DFT results

Q: What does PBEsol give for F incorporated on the S sublattice in MoK2O3S (P-1) (1 in every 4 substituted) (remark: doubtful: it relaxed to a cell whose proportions differ from the given one's by over 8%)?
A: The M_tot per cell is 1 μB and the maximum atom-resolved spin moment is 0.329 μB.

Q: What does r2SCAN give for a neutral Br vacancy in KCaBr3 (R-3) (30-atom cell)?
A: The M_tot per cell is 1 μB and the maximum atom-resolved spin moment is 0.052 μB.

Q: What does r2SCAN give for Re incorporated on the vanadium sublattice in dreyerite (VBiO4) (1 in every 6 substituted)?
A: The M_tot per cell is 2 μB.

Task: estimate the LDA result for a neutral Cl vacancy in KHClI (Pm) (32-atom cell).
Answer: M_tot per cell 1 μB and maximum atom-resolved spin moment 0.736 μB

Task: estimate the PBEsol result for a neutral Y vacancy (4-fold site) in Y4CaSrS8 (R3m) (28-atom supercell) (remark: doubtful: the cells may differ in a second way, such as a distortion that only some of them made, so their differences needn't come from the stated change).
Answer: M_tot per cell 0.975 μB and maximum atom-resolved spin moment 0.302 μB

Task: estimate the r2SCAN+D4 result for As substituting for Se (3-fold site) in RbTlCdSe2 (C2/m) (1 in 12).
Answer: M_tot per cell 1 μB and maximum atom-resolved spin moment 0.362 μB

Q: What does r2SCAN+rVV10 give for Co incorporated on the Ge sublattice in HfGeO4 (I41/a) (1 in every 8 substituted)?
A: The M_tot per cell is 5 μB and the maximum atom-resolved spin moment is 3.136 μB.

Q: What does MS2 give for a neutral Al vacancy (site 2 of 2) in Al2In2ScN5 (Cm) (30-atom supercell) (remark: doubtful: the moment doesn't fit the electron count, so bands are partly filled on this k-mesh)?
A: The M_tot per cell is 2.705 μB and the maximum atom-resolved spin moment is 0.443 μB.

Q: What does r2SCAN+D3(BJ)-ATM give for O incorporated on the F sublattice (site 1 of 3) in CuCaF5 (C2/c) (O doping level: 5%) (remark: not the ground state)?
A: The M_tot per cell is 9 μB and the maximum atom-resolved spin moment is 1.262 μB.

Task: estimate the LDA result for Br incorporated on the O sublattice in Sc2BaO4 (I41/amd) (1 in every 16 substituted).
Answer: M_tot per cell 0.960 μB and maximum atom-resolved spin moment 0.245 μB

Q: What does r2SCAN give for Cu incorporated on the Ga sublattice in Ga2S2Te (I41md) (1 in every 16 substituted)?
A: The M_tot per cell is 2 μB and the maximum atom-resolved spin moment is 0.399 μB.

Task: estimate the r2SCAN result for a neutral Te vacancy in In2TeS4 (I4/m) (28-atom supercell).
Answer: M_tot per cell 2 μB and maximum atom-resolved spin moment 0.238 μB

Task: estimate the LDA result for a neutral N vacancy (site 4 of 6) in AlGa4ScN6 (P3m1) (36-atom supercell).
Answer: M_tot per cell 1 μB and maximum atom-resolved spin moment 0.130 μB

Task: estimate the PBEsol result for Pb incorporated on the vanadium sublattice in V2CaO6 (C2/m) (1 in every 6 substituted).
Answer: M_tot per cell 1 μB and maximum atom-resolved spin moment 0.653 μB

Task: estimate the r2SCAN+rVV10 result for P incorporated on the Ge sublattice (site 1 of 8) in SnGe8Si3 (P3m1) (1 in every 32 substituted) (remark: doubtful: the moment doesn't fit the electron count, so bands are partly filled on this k-mesh).
Answer: M_tot per cell 0.556 μB and maximum atom-resolved spin moment 0.046 μB

Task: estimate the r2SCAN result for a neutral Mn vacancy in Mn2TiO6 (P-31m) (27-atom supercell) (remark: not the ground state).
Answer: M_tot per cell 11 μB and maximum atom-resolved spin moment 2.540 μB

Task: estimate the PBEsol result for a neutral Li vacancy in LiHSe (Cc) (72-atom cell) (remark: doubtful: the moment doesn't fit the electron count, so bands are partly filled on this k-mesh).
Answer: M_tot per cell 0.507 μB and maximum atom-resolved spin moment 0.028 μB

Q: What does r2SCAN+rVV10 give for Mn incorporated on the Li sublattice in tavorite NiLiSO4F (1 in every 4 substituted) (remark: doubtful: the moment doesn't fit the electron count, so bands are partly filled on this k-mesh)?
A: The M_tot per cell is 5.032 μB and the maximum atom-resolved spin moment is 4.298 μB.

Q: What does HSE06 give for In incorporated on the Sn sublattice in SnAgMn2Se4 (I-42m) (1 in every 4 substituted)?
A: The M_tot per cell is 0.523 μB and the maximum atom-resolved spin moment is 4.355 μB.

Q: What does PBEsol give for Pb incorporated on the Sb sublattice (7-fold site) in RbSb (P212121) (1 in every 16 substituted)?
A: The M_tot per cell is 0.967 μB and the maximum atom-resolved spin moment is 0.197 μB.

Q: What does r2SCAN give for Bi incorporated on the Sn sublattice in WSnAl2O8 (Cm) (1 in every 4 substituted)?
A: The M_tot per cell is 1 μB and the maximum atom-resolved spin moment is 0.193 μB.

Q: What does r2SCAN give for Eu substituting for Al (site 2 of 3) in Ga5Al3N8 (R3m) (11.1% Eu)?
A: The M_tot per cell is 6 μB and the maximum atom-resolved spin moment is 6.045 μB.

Q: What does r2SCAN+rVV10 give for a neutral Cs vacancy in Cs3PS3 (R3m) (28-atom supercell)?
A: The M_tot per cell is 1 μB and the maximum atom-resolved spin moment is 0.204 μB.

Q: What does r2SCAN+rVV10 give for Bi substituting for Cu in triclinic CuWO4 (P-1) (1 in 4) (remark: not the ground state)?
A: The M_tot per cell is 2 μB and the maximum atom-resolved spin moment is 0.532 μB.